Computed values

| Crystal | Symmetry | System | Theory | Remark | E_form of the lowest-energy stoichiometric antisite pair [eV] |
|---|---|---|---|---|---|
| chalcopyrite lithium gallium ditelluride | - | - | r2SCAN+rVV10 | another defect is cheaper | 1.16 |
| hexagonal Sc2AgSe | P6_3/mmc | elements: metals | r²SCAN | - | 2.65 |
| orthorhombic Cu2GeTe2S | Imm2 | - | r²SCAN | - | 0.45 |
| Fe4Pt5Zn | P4/mmm | - | r²SCAN | - | 0.24 |
| tetragonal ThCo2Ge2 | I4/mmm | - | r²SCAN | - | 2.06 |
| rhombohedral Mn3Pd5Sn2 | R-3m | - | r²SCAN | - | -0.15 |
| hexagonal ScMnGe | P-62m | - | r²SCAN | - | 1.52 |
| triclinic Ag4Hg3Sn2Se9 | P1 | - | r2SCAN+rVV10 | - | 0.09 |
| Na2AuSb | Cmcm | - | r²SCAN | - | 1.27 |
| alpha-cobalt(II) metavanadate | C2/m | - | r2SCAN+U | - | 2.21 |
| monoclinic CaFe5As3 | P2_1/m | - | r²SCAN | - | 2.10 |
| orthorhombic ScInTe3 | Cmc2_1 | - | r2SCAN+rVV10 | - | 1.01 |